First-principles data

Calculations on TlCuCd₂S₄ [Pmn2₁] with r2SCAN+rVV10 yield a formation energy per atom of -0.53 eV atom⁻¹.
With r²SCAN, we obtain for MgHfAs₂ [P3m1] a formation energy per atom of -0.85 eV atom⁻¹.
With r²SCAN, we obtain for Zr₂Si₃As [Cmcm] a formation energy per atom of -0.75 eV atom⁻¹.
Calculations on LiBaSrBiSe [P4/nmm] with r²SCAN yield a formation energy per atom of -1.55 eV atom⁻¹.
Calculations on ZrNbGa₄ [Pmc2₁] with r²SCAN yield a formation energy per atom of -0.49 eV atom⁻¹.
Calculations on Hf₂TiN₃ [I4/mmm] with r²SCAN yield a formation energy per atom of -1.90 eV atom⁻¹.
With r²SCAN, we obtain for KZr₄AlC₂O₂ [P6₃/mmc] a formation energy per atom of -1.63 eV atom⁻¹.
With r2SCAN+rVV10, we obtain for KRh₂Sb₂ [Pnma] a formation energy per atom of -0.41 eV atom⁻¹.